| compound | symmetry | case | theory | remark | result |
|---|---|---|---|---|---|
| zirconium vanadium nickel germanide Zr2VNiGe2 | P-4m2 | - | PBEsol+DMFT | - | maximum long-time d-shell magnetic moment in the paramagnetic phase 0.847 μ_B; highest instantaneous on-site magnetic moment of the d electrons 2.068 μ_B; m*/m_band 1.513 |
| vanadium molybdenum zirconium nitride V2MoZrN4 | P-6m2 | - | PBEsol+DMFT | - | maximum long-time d-shell magnetic moment in the paramagnetic phase 0.508 μ_B; highest instantaneous on-site magnetic moment of the d electrons 1.813 μ_B; m*/m_band 1.443 |
| VPtSe3Te | Cm | +2% biaxial strain in the (100) plane | PBEsol+DMFT | - | maximum long-time d-shell magnetic moment in the paramagnetic phase 1.288 μ_B; highest instantaneous on-site magnetic moment of the d electrons 2.077 μ_B |
| potassium manganese bromide KMn2Br7 | Cmmm | - | PBEsol+DMFT | not the ground state | maximum long-time d-shell magnetic moment in the paramagnetic phase 4.214 μ_B; highest instantaneous on-site magnetic moment of the d electrons 4.304 μ_B |